## [AlF$_{5}$(H$_{2}$O)]2- (solvent: water), singlet state, octahedral geometry
ωB97M-V/SMD//B3LYP-D4 with no outer waters results
smallest Al–F Wiberg bond index (WBI): 0.43
largest Al–F Wiberg bond order: 0.46
WBI for the Al–O$_{water}$ bond: 0.23